compound; case; method; remark; rhenium–silicon separation (3 closest Si atoms neighbouring Re or its initial position) [Å]; Re–Si stretching force constant for the 3 nearest Si atoms among the neighbors of Re and of its initial site [eV/Å²]; rhenium–carbon separation (3 closest C atoms neighbouring Re or its initial position) [Å]; Re–C stretching force constant for the 3 nearest C atoms among the neighbors of Re and of its initial site [eV/Å²]; interatomic distance between Re and the 4th nearest of the silicon atoms neighboring it or its starting position [Å]; Re–Si bond-stretching force constant (4th closest Si atom among the neighbours of Re and of its original site) [eV/Å²]
3C-SiC; Re substitutional on C (Re_C), +1 charge state with 2 unpaired electrons, Re displaced from the lattice site on relaxation; DFT (PBEsol); from a small supercell, whose images affect the defect strongly; 2.22; 19.0; 2.32; 4.8; 2.67; 0.9